Task: estimate the RPBE result for C hopping between interstitial positions in cobalt (P6_3/mmc) (FM spin configuration) (remark: this method missed its lab check on diffusivities).
Answer: classical (001) in-plane migration barrier (no ZPE) 1.28 eV and energy barrier to diffusion parallel to the (001) plane including zero-point vibrational energy 1.24 eV